Computed values

gaseous Ru(dmae)2⁺, doublet, cation of: bis(2-dimethylaminoethoxo)ruthenium by ωB97M-V//ωB97X-D3(BJ) (remark: a ground state's spin is unsure) => electronic energy of the quartet relative to the doublet 0.09 eV
gaseous FeCpH(CO)⁻, doublet, anion of: carbonyl(cyclopentadienyl)hydridoiron by B2GP-PLYP-D3(BJ)//ωB97X-D3(BJ) (remark: spin-contaminated) => electronic energy of the quartet relative to the doublet 1.09 eV
gaseous WF3(NH2)⁻, doublet, anion of: amidotrifluorotungsten by ωB97M-V//ωB97X-D3(BJ) => electronic energy of the quartet relative to the doublet 0.29 eV
gaseous Ta(NMe2)3⁻, doublet, anion of: tris(dimethylamido)tantalum by ωB97M-V//ωB97X-D3(BJ) (remark: the ion is at best metastable) => electronic energy of the quartet relative to the doublet 0.43 eV
gaseous MoCl2(CO)2⁺, doublet, cation of: dicarbonyldichloromolybdenum by r2SCAN-D4//ωB97X-D3(BJ) => electronic energy of the quartet relative to the doublet 0.58 eV
gaseous IrOI⁺, doublet, cation of: iodooxoiridium by PBE0-D3(BJ)//ωB97X-D3(BJ) (remark: a ground state's spin is unsure) => electronic energy of the quartet relative to the doublet 0.09 eV
gaseous RhO(OH)⁺, doublet, cation of: hydroxooxorhodium by B2GP-PLYP-D3(BJ)//ωB97X-D3(BJ) (remark: spin-contaminated) => electronic energy of the quartet relative to the doublet 0.25 eV
gaseous RuMeCl3⁻, doublet, anion of: trichloro(methyl)ruthenium by r2SCAN-D4//ωB97X-D3(BJ) (remark: a ground state's spin is unsure) => electronic energy of the quartet relative to the doublet -0.11 eV